DFT results

crystal; symmetry; case; functional; remark; result
Mn5Si3-type Ti₅Si₃(101̄0) on a hexagonal AlN(101̄0) substrate; -; -; r2SCAN+rVV10; -; "minimum interfacial distance 2.02 Å; interfacial dipole energy 0.0161 eV"
V(110) bonded to Ti-terminated Ti₂AlC(0001); -; -; r2SCAN+rVV10; -; interface spacing 2.39 Å
cubic CaO(100) on a hexagonal GaN(112̄0) substrate; -; -; r2SCAN+rVV10; -; "W_sep 0.876 J/m^2; minimum interfacial distance 1.97 Å; interfacial dipole energy -2.12 eV"
hexagonal LaGa₂(101̄1) on a cubic NaF(100) substrate; -; -; r2SCAN+rVV10; this method failed a lab check: work of separation; W_sep 0.396 J/m^2
B1 LiF(100) on a cubic SnF₃(100) substrate; -; -; r2SCAN+rVV10; -; "W_sep 0.304 J/m^2; minimum interfacial distance 1.88 Å; interfacial dipole energy -1.73 eV"
hexagonal K₃P(0001) on a wurtzite-derived Zn₂PN₃(100) substrate; -; -; r2SCAN+rVV10; -; "W_sep 0.859 J/m^2; minimum interfacial distance 2.26 Å; interfacial dipole energy -2.15 eV"
orthorhombic Ge₂ON₂(010) covered by scheelite ZrGeO₄(001); -; -; r2SCAN+rVV10 with HSE06 band edges; -; "valence band offset E_v(ZrGeO₄) − E_v(Ge₂ON₂) -1.58 eV; conduction band offset E_c(ZrGeO₄) − E_c(Ge₂ON₂) -0.220 eV"
Fm-3m Ag(100) on P42/mnm MgSb2O6(100); -; -; r2SCAN+rVV10 with HSE06 band edges; this method failed a lab check: a barrier's change between two metals on one substrate; "φ_Bn 0.258 eV; φ_Bp 3.01 eV"
Ba/In₂AsP(110) stack; -; -; r2SCAN; -; interface energy -2.30 J/m^2
junction between NaNbₓSb₁₋ₓO₃ (x = 0.75) and BaTiO₃ (substrate: SrTiO₃(001)); -; -; a dielectric-dependent hybrid with spin–orbit coupling; -; "valence band offset E_v(NaNb₀.₇₅Sb₀.₂₅O₃) − E_v(BaTiO₃) -0.618 eV; theoretical E_g(NaNb₀.₇₅Sb₀.₂₅O₃) 3.75 eV; theoretical E_g(BaTiO₃) 3.20 eV"
cubic KCl(100) on a cubic MgSe₂(100) substrate; -; -; r2SCAN+rVV10; -; "W_sep 0.321 J/m^2; minimum interfacial distance 3.16 Å; interfacial dipole energy -1.18 eV"
CuAu-type NbIr(101) on a tetragonal LaOCl(001) substrate; -; -; r2SCAN+rVV10; this method failed a lab check: work of separation; W_sep 0.646 J/m^2
hexagonal CdSe(0001)A covered by cubic SrCl₂(111), fit 2; -; -; r2SCAN+rVV10 with HSE06 band edges; -; "valence band offset E_v(SrCl₂) − E_v(CdSe) -2.46 eV; conduction band offset E_c(SrCl₂) − E_c(CdSe) 2.73 eV"
junction between InₓGa₁₋ₓAs (x = 0.375) and In₀.₁₂₅Al₀.₃₁₂₅Ga₀.₅₆₂₅As₀.₅₆₂₅Sb₀.₄₃₇₅ (substrate: In₀.₂₅Ga₀.₇₅As(001)); -; -; HSE06 with spin–orbit coupling; -; "conduction band offset E_c(In₀.₁₂₅Al₀.₃₁₂₅Ga₀.₅₆₂₅As₀.₅₆₂₅Sb₀.₄₃₇₅) − E_c(In₀.₃₇₅Ga₀.₆₂₅As) 0.637 eV; valence band offset E_v(In₀.₃₇₅Ga₀.₆₂₅As) − E_v(In₀.₁₂₅Al₀.₃₁₂₅Ga₀.₅₆₂₅As₀.₅₆₂₅Sb₀.₄₃₇₅) -0.318 eV; theoretical E_g(In₀.₃₇₅Ga₀.₆₂₅As) 0.770 eV; theoretical E_g(In₀.₁₂₅Al₀.₃₁₂₅Ga₀.₅₆₂₅As₀.₅₆₂₅Sb₀.₄₃₇₅) 1.09 eV"
ordered Hf₀.₈₇₅Zr₀.₁₂₅O₂; I4̄m2; (100) surface; r2SCAN; -; surface energy σ 1.55 J/m^2
junction between Al₀.₈₁₂₅Ga₀.₁₈₇₅As₀.₃₁₂₅P₀.₆₈₇₅ and ZnSe (substrate: Ge(110)); -; -; HSE06 with spin–orbit coupling; this method failed a lab check: barrier for electrons; conduction band offset E_c(ZnSe) − E_c(Al₀.₈₁₂₅Ga₀.₁₈₇₅As₀.₃₁₂₅P₀.₆₈₇₅) -0.0720 eV
junction between β-Al₀.₂₅In₀.₅Ga₁.₂₅O₃ and β-AlInₓGa₁₋ₓO₃ (x = 0.25) (substrate: β-Ga₂O₃(010)); -; -; a dielectric-dependent hybrid with spin–orbit coupling; this method failed a lab check: barrier for holes; valence band offset E_v(β-Al₀.₂₅In₀.₅Ga₁.₂₅O₃) − E_v(β-AlIn₀.₂₅Ga₀.₇₅O₃) 0.189 eV
In0.4375Ga0.5625As/In0.25Al0.625Ga0.125As on In0.25Ga0.75As(001); -; -; HSE06 with spin–orbit coupling; -; "conduction band offset E_c(In₀.₂₅Al₀.₆₂₅Ga₀.₁₂₅As) − E_c(In₀.₄₃₇₅Ga₀.₅₆₂₅As) 0.682 eV; valence band offset E_v(In₀.₄₃₇₅Ga₀.₅₆₂₅As) − E_v(In₀.₂₅Al₀.₆₂₅Ga₀.₁₂₅As) 0.386 eV; theoretical E_g(In₀.₄₃₇₅Ga₀.₅₆₂₅As) 0.747 eV; theoretical E_g(In₀.₂₅Al₀.₆₂₅Ga₀.₁₂₅As) 1.81 eV"
ordered Hf₀.₅Ti₀.₅FeSb; P4̄m2; -; r2SCAN; -; "modulus of elasticity in shear 69 GPa; E 172 GPa"
Li-Hf-Re compound LiHf₃Re₂; Fd3̄m; -; r2SCAN+rVV10; -; "work of adhesion to sapphire(0001) (r2SCAN+rVV10) 2.86 J/m^2; wetting ratio on sapphire(0001) (r2SCAN+rVV10) 0.63"
junction between AlₓGa₁₋ₓN (x = 0.4375) and AlN (substrate: AlN(0001)); -; -; HSE06 with spin–orbit coupling; this method failed a lab check: barrier for holes; valence band offset E_v(Al₀.₄₃₇₅Ga₀.₅₆₂₅N) − E_v(AlN) 0.476 eV
B33 HfNi; -; partner: GaN(10-10), face: (0 0 1); r2SCAN+rVV10; -; "adhesion energy per unit area on GaN(101̄0) at the r²SCAN+rVV10 level 3.68 J/m^2; wetting ratio W_ad/2γ with GaN(101̄0) (r²SCAN+rVV10) 0.73; specific interfacial energy σ with the (101̄0) face of GaN calculated using r2SCAN+rVV10 0.91 J/m^2"
Fm-3m SrO(100) on F-43m SiC(110); -; -; r2SCAN+rVV10; -; "W_sep 0.984 J/m^2; minimum interfacial distance 1.64 Å; interfacial dipole energy -2.07 eV"
cubic NaCl(110) on a tetragonal Bi₂O₂Se(112) substrate, fit 3; -; -; r2SCAN+rVV10; -; "W_sep 0.621 J/m^2; minimum interfacial distance 2.45 Å; interfacial dipole energy 0.560 eV"
W/CdTe(001) stack; -; -; r2SCAN; -; interface energy 2.09 J/m^2
cubic TbHg(100) on a cubic CaS(100) substrate; -; -; r2SCAN+rVV10; -; "minimum interfacial distance 2.83 Å; interfacial dipole energy 1.16 eV"
β-Al0.25In0.25Ga1.5O3/β-Al1.5In0.25Ga0.25O3 on β-Al0.75Ga1.25O3(010); -; -; a dielectric-dependent hybrid with spin–orbit coupling; -; "conduction band offset E_c(β-Al₁.₅In₀.₂₅Ga₀.₂₅O₃) − E_c(β-Al₀.₂₅In₀.₂₅Ga₁.₅O₃) 1.02 eV; theoretical E_g(β-Al₀.₂₅In₀.₂₅Ga₁.₅O₃) 5.09 eV; theoretical E_g(β-Al₁.₅In₀.₂₅Ga₀.₂₅O₃) 6.35 eV"
Pt-In-Sn compound Pt₂InSn; P6̄m2; -; r2SCAN; -; bulk modulus K 139 GPa
tantalum rhenium cobalt boride (Ta₃Re₃Co₂B); P6̄2m; (112̄0) surface; r2SCAN; -; surface energy σ 3.14 J/m^2
cubic ZrRu(110) on a hexagonal AlN(101̄0) substrate; -; -; r2SCAN+rVV10; this method failed a lab check: work of separation; W_sep 2.60 J/m^2
cubic YP(100)/B1 MgO(100) stack; -; -; r2SCAN+rVV10 with HSE06 band edges; this method failed a lab check: a barrier's change between two metals on one substrate; "φ_Bn 3.72 eV; φ_Bp 2.97 eV"
Pn-3m Cu2O(110) on Pm-3m BaSnO3(110); -; -; r2SCAN+rVV10; -; "W_sep 1.64 J/m^2; minimum interfacial distance 1.83 Å; interfacial dipole energy -0.488 eV"